At the RPBE//rev-vdW-DF2 level, Mo((CH3)3CN)2Cl2(ads) → Mo((CH3)3CN)2Cl(ads) + Cl(ads) on the Mo(110) surface precovered with 11.4 H atoms per nm² (surface cell area 1.75 nm²) (remark: the barrier may be too high, as the path starts above the reactants' lowest state; the clean surface's value is doubtful) shows a TS energy shift, covered minus clean surface, gas-referenced of 1.49 eV.
According to optB88-vdW//rev-vdW-DF2, the surface reaction Si2H6(a) → 2 SiH3(a) on Si-terminated NbSi2 (10-12) precovered with 13.7 Si per square nanometre (surface cell area 1.53 nm²) (remark: the same calculation in rev-vdW-DF2 missed its lab check on clean surfaces' barriers; the layer has a lower arrangement that the search missed; it binds differently on the clean surface; the clean surface's value is doubtful) has a TS energy shift, covered minus clean surface, gas-referenced of 1.04 eV.
According to rev-vdW-DF2, the reaction SiH4* → SiH3* + H* on Si-terminated MnP-type RhSi(011) (axes b < a < c) precovered with 8.8 Cl per nm² (1.58 nm² cell) (remark: this method missed its lab check on clean surfaces' barriers; the saddle is mainly another motion than the bond's breaking; it binds differently on the clean surface) has a TS energy shift, covered minus clean surface, gas-referenced of 0.44 eV.
At the rev-vdW-DF2 level, H2* → 2 H* on aluminum/iridium-terminated IrAl(110) precovered with 8.8 CH3* per square nanometre (surface cell area 1.02 nm²) (remark: this method missed its lab check on clean surfaces' barriers; the barrier may be too low, as DFT didn't follow the whole path; the clean surface's value is doubtful; it binds differently on the clean surface) shows a TS energy shift, covered minus clean surface, gas-referenced of 1.22 eV.
According to r2SCAN+rVV10//rev-vdW-DF2, IrF6* → IrF5* + F* on Ir(211) precovered with 11.0 F/nm² (surface cell area 1.09 nm²) (remark: the same calculation in rev-vdW-DF2 missed its lab check on clean surfaces' barriers; the barrier may be too high, as the path starts above the reactants' lowest state; the layer rearranges into a higher form than its reference, and a lower one may exist; a lower path, on which other bonds change too, may exist; it binds differently on the clean surface) has a TS energy shift, covered minus clean surface, gas-referenced of 3.23 eV.
At the r2SCAN+rVV10//rev-vdW-DF2 level, the reaction Rh(hfac)(CO)2* → Rh(CF3C(O)CC(CF3)O)(CO)2* + H* on Rh(111) precovered with 11.4 Al per nm² (1.57 nm² cell, hfac: hexafluoroacetylacetonate) (remark: the same calculation in rev-vdW-DF2 missed its lab check on clean surfaces' barriers; the layer has a lower arrangement that the search missed; the surface itself rearranges; the layer rearranges into a higher form than its reference, and a lower one may exist; the search may have missed a lower arrangement of the layer; the slab's lower magnetic state isn't used; it binds differently on the clean surface) shows a TS energy shift, covered minus clean surface, gas-referenced of -1.01 eV.
At the rev-vdW-DF2 level, cleavage of SiHCl3* into SiCl3* + H* on a Mo3Si(110) slab terminated by Si and pre-covered by 3.7 N(CH3)2 per nm² (surface cell area 1.35 nm²) (remark: this method missed its lab check on clean surfaces' barriers; the layer rearranges into a higher form than its reference, and a lower one may exist; the search may have missed a lower arrangement of the layer; it binds differently on the clean surface; the clean surface's value is doubtful) shows a TS energy shift, covered minus clean surface, gas-referenced of 0.76 eV.
According to RPBE//rev-vdW-DF2, the reaction SiH3N(CH3)2* → N(CH3)2* + SiH3* on Si-terminated tetragonal MoSi2(112) precovered with 1.8 C6H6 per nm² (1.65 nm² cell) (remark: the barrier may be too high, as the path starts above the reactants' lowest state; the surface itself rearranges; the clean surface's cell may differ in width) has a TS energy shift, covered minus clean surface, gas-referenced of 1.59 eV.